Computed values

Formula  Space group  Case  Functional  Result
orthorhombic ZrTiNi₆  Cmmm  -  r2SCAN  mean atomic volume 12.2 Å³ per atom
WC-type molybdenum phosphide  -  (112̄0) biaxial strain, ε = +3%  rSCAN  electronic DOS in a window of about ±0.2 eV centered on the Fermi energy 0.397 states/eV per atom; mean Fermi velocity ⟨v_F⟩ 6.131 10⁵ m/s
trigonal B₂NP  P3m1  at 8 GPa  LDA  mean atomic volume 8.2 Å³ per atom
hexagonal Y₂Ni₂Te  P6̄m2  (0001) biaxial strain, ε = +1%  HSEsol+SOC  computed electronic band gap 0.00 eV
ScSbSe3  P21/m  +1% uniaxial strain along [100]  r2SCAN+D3(BJ)  E_strain 0.586 meV/atom; uniaxial stress (+ tensile, − compressive) 0.714 GPa
tetragonal Cu₂AlBS₄  I4̄  -  r2SCAN  mean atomic volume 16.2 Å³ per atom
rhombohedral AgYTe₂  R3m  -  WC  computed electronic band gap 0.61 eV
Ti2VAu  P4/mmm  -  PBEsol  mean Fermi velocity ⟨v_F⟩ 3.204 10⁵ m/s; Voigt–Reuss–Hill shear modulus 45.71 GPa; aggregate Young's modulus Y (VRH) 125.1 GPa; elastic constant C11 193.7 GPa; elastic constant C12 148.5 GPa; elastic constant C13 137.5 GPa
HfSnS2Te2  P3m1  +1% uniaxial strain along [11-20]  HISS  electronic DOS in a window of about ±0.2 eV centered on the Fermi energy 0.088 states/eV per atom
tetragonal Ta₂AgCu₅  P4/mmm  -  PBEsol  electronic DOS in a window of about ±0.2 eV centered on the Fermi energy 0.361 states/eV per atom; Voigt–Reuss–Hill shear modulus 60.16 GPa; aggregate Young's modulus Y (VRH) 163.3 GPa; elastic constant C11 317.4 GPa; elastic constant C12 76.67 GPa; elastic constant C13 175.9 GPa
tetragonal Hf₃Ru₂Pt  P4/mmm  -  PBEsol+DMFT  highest long-lived on-site d-electron moment in the paramagnetic (PM) phase 0.075 μ_B; maximum instantaneous local moment of a d shell 1.472 μ_B; quasiparticle mass renormalisation 1.039
Cd3Zn3SeTe5  P3m1  -  PBEsol  softest optical mode frequency at q = 0 (negative if unstable) 20.17 cm⁻¹